First-principles data

Calculations on P2S3 in Pnma with GW (G0W0@r2SCAN) yield a theoretical minimum direct band gap of 1.426 eV. Calculations on RbPtO6Cl in P312 (+1% uniaxial strain along [0001], other dimensions held) with r2SCAN0+SOC yield a theoretical minimum direct band gap of 4.374 eV. Calculations on MgZn5CdTe7 in Cm, no. 8 with r2SCAN yield a theoretical minimum direct band gap of 1.766 eV. With LDA, we obtain for ScInCO in P63mc, no. 186 a theoretical minimum direct band gap of 0.959 eV.